Computed values

Crystal, Space group, Method, Result
ScAl2CON, R-3m, r2SCAN, stiffness matrix element C11 394 GPa; stiffness matrix element C12 104 GPa; stiffness matrix element C13 108 GPa; stiffness matrix element C33 309 GPa; stiffness matrix element C44 137 GPa; stiffness matrix element C14 -10.5 GPa
LaSe2F, Pm, r2SCAN+rVV10, stiffness matrix element C46 -0.6 GPa
intermetallic Sc12TiIn3, P4/mmm, r2SCAN, stiffness matrix element C11 101 GPa; stiffness matrix element C12 43.4 GPa; stiffness matrix element C13 48.0 GPa; stiffness matrix element C33 100 GPa; stiffness matrix element C44 51.8 GPa; stiffness matrix element C66 51.3 GPa
MgIn2F4 (magnesium indium fluoride), C2/c, r2SCAN, stiffness matrix element C46 0.0 GPa